{"formula": "Pca2_1 ZrO2 (001) slab in vacuum (6 cation layers)", "case": "polar c axis, 2 F⁻ adsorbed on the positive surface and 2 O replaced by F on the negative surface per 27 Å² cell, faces labeled by the as-cut polarization", "xc": "r²SCAN+rVV10", "remark": "not checked against measurements; the film left that phase as it relaxed, and what it became depends on the search", "half the slab's total excess 2D stress along the 5.06 Å lattice vector (tensile positive) [N/m]": -0.21, "half the slab's total excess 2D stress perpendicular to the 5.06 Å lattice vector (tensile positive) [N/m]": 1.07, "absolute in-plane excess shear stress per surface parallel to the 5.06 Å cell edge [N/m]": 1.02}